First-principles data

We ran r2SCAN on Ir3VTi4 in I4/mmm and found that its phonon-limited basal-plane resistivity at 300 K is 31.07 μΩ-cm, its e-ph resistivity at 300 K (I ∥ c) is 43.69 μΩ-cm, its electron-phonon mass enhancement parameter λ is 0.202 and its average distance an electron travels between collisions at 300 K is 11.17 nm.
We ran r2SCAN on Ag3Au in P-6m2 and found that its phonon-limited basal-plane resistivity at 300 K is 2.526 μΩ-cm, its e-ph resistivity at 300 K (I ∥ c) is 3.268 μΩ-cm, its electron-phonon mass enhancement parameter λ is 0.187 and its average distance an electron travels between collisions at 300 K is 33.81 nm.
When Hf4CN in I-4m2 is calculated with r2SCAN, the phonon-limited basal-plane resistivity at 300 K is 29.12 μΩ-cm, the e-ph resistivity at 300 K (I ∥ c) is 28.11 μΩ-cm, the electron-phonon mass enhancement parameter λ is 0.367 and the average distance an electron travels between collisions at 300 K is 6.195 nm.
We ran r2SCAN on CaMg3 in P6_3/mmc and found that its phonon-limited basal-plane resistivity at 300 K is 12.20 μΩ-cm, its e-ph resistivity at 300 K (I ∥ c) is 14.97 μΩ-cm, its electron-phonon mass enhancement parameter λ is 0.301 and its average distance an electron travels between collisions at 300 K is 11.34 nm.
We ran r2SCAN on Al3AuRu2 in P4/mmm and found that its phonon-limited basal-plane resistivity at 300 K is 5.974 μΩ-cm, its e-ph resistivity at 300 K (I ∥ c) is 8.328 μΩ-cm and its average distance an electron travels between collisions at 300 K is 28.23 nm.
When CuPt5Zn2 in I4/mmm is calculated with r2SCAN, the phonon-limited basal-plane resistivity at 300 K is 11.07 μΩ-cm, the e-ph resistivity at 300 K (I ∥ c) is 11.45 μΩ-cm, the electron-phonon mass enhancement parameter λ is 0.343 and the average distance an electron travels between collisions at 300 K is 9.685 nm.
We ran r2SCAN on CaIrGe3 in I4mm and found that its phonon-limited basal-plane resistivity at 300 K is 37.75 μΩ-cm, its e-ph resistivity at 300 K (I ∥ c) is 23.91 μΩ-cm, its electron-phonon mass enhancement parameter λ is 0.492 and its average distance an electron travels between collisions at 300 K is 6.830 nm.
We ran r2SCAN on HfSc2Mg in P4/mmm and found that its phonon-limited basal-plane resistivity at 300 K is 44.05 μΩ-cm, its e-ph resistivity at 300 K (I ∥ c) is 118.6 μΩ-cm, its electron-phonon mass enhancement parameter λ is 0.533 and its average distance an electron travels between collisions at 300 K is 5.629 nm.